Computed values

| formula | symmetry | system | functional | substitution energy E_sub [eV] |
|---|---|---|---|---|
| Zn2SiO5 | Imm2 | gallium dopant on a silicon site, substituted fraction x = 1/4 | GGA-PBEsol | 4.93 |